{"formula": "gas-phase dissociative electron attachment e⁻ + pyrazole → C3H3N2⁻ (SMILES C1=C[N]N=C1) + H", "xc": "r2SCAN-D4//ωB97X-D3(BJ)", "remark": "not checked against measurements", "reaction threshold energy from thermochemistry at 0 K [eV]": 1.73}
{"formula": "gas-phase dissociative electron attachment e⁻ + MoO2(OMe) → MoO(OMe)⁻ + O", "xc": "r2SCAN-D4//ωB97X-D3(BJ)", "remark": "not checked against measurements", "reaction threshold energy from thermochemistry at 0 K [eV]": 5.81}
{"formula": "gas-phase dissociative electron attachment e⁻ + InH3(py) → InH2(py)⁻ (as loosely held pieces) + H", "case": "py: pyridine", "xc": "ωB97M-V//ωB97X-D3(BJ)", "remark": "not checked against measurements", "reaction threshold energy from thermochemistry at 0 K [eV]": 2.13}
{"formula": "gas-phase dissociative electron attachment e⁻ + GaCl(NEtMe) → GaCl + NEtMe⁻", "xc": "CCSD(T)//ωB97X-D3(BJ)", "remark": "not checked against measurements", "reaction threshold energy from thermochemistry at 0 K [eV]": 0.27}
{"formula": "WO2I⁻ formation by electron attachment to gas-phase WO2I2 with loss of a neutral iodine atom", "xc": "CCSD(T)//ωB97X-D3(BJ)", "remark": "not checked against measurements; some of this molecule's thresholds have a large triples correction; includes a large, rough spin-orbit shift", "reaction threshold energy from thermochemistry at 0 K [eV]": 0.57}
{"formula": "the gas-phase dissociative electron attachment e⁻ + WO2Et2 → WO2Et⁻ (rearranged) + C2H5", "xc": "PBE0-D3(BJ)//ωB97X-D3(BJ)", "remark": "not checked against measurements", "reaction threshold energy from thermochemistry at 0 K [eV]": 0.21}
{"formula": "ZnF⁻ + NH2 channel of dissociative attachment to ZnF(NH2) in the gas phase", "xc": "PBE0-D3(BJ)//ωB97X-D3(BJ)", "remark": "not checked against measurements", "reaction threshold energy from thermochemistry at 0 K [eV]": 1.51}
{"formula": "gas-phase dissociative electron attachment e⁻ + ZnH(iPr) → ZnH⁻ + iPr", "xc": "ωB97M-V//ωB97X-D3(BJ)", "remark": "not checked against measurements", "reaction threshold energy from thermochemistry at 0 K [eV]": 1.81}
{"formula": "reaction BiOF(g) + e⁻ → BiO⁺(g) + F⁻(g) + e⁻", "xc": "r2SCAN-D4//ωB97X-D3(BJ)", "remark": "not checked against measurements", "reaction threshold energy from thermochemistry at 0 K [eV]": 8.97}
{"formula": "the gas-phase dissociative electron attachment e⁻ + HfCl2(OtBu) → HfCl2 + OtBu⁻", "xc": "B2GP-PLYP-D3(BJ)//ωB97X-D3(BJ)", "remark": "not checked against measurements; spin-contaminated", "reaction threshold energy from thermochemistry at 0 K [eV]": 3.73}
{"formula": "dissociative (e,2e) reaction of gas-phase SF2Br leading to neutral SFBr and the F⁺ ion", "xc": "B2GP-PLYP-D3(BJ)//ωB97X-D3(BJ)", "remark": "not checked against measurements", "reaction threshold energy from thermochemistry at 0 K [eV]": 19.41}
{"formula": "gas-phase dissociative ionization e⁻ + W(OMe)4 → W(OMe)3 + OCH3⁺ (rearranged) + 2 e⁻", "xc": "r2SCAN-D4//ωB97X-D3(BJ)", "remark": "not checked against measurements", "reaction threshold energy from thermochemistry at 0 K [eV]": 11.58}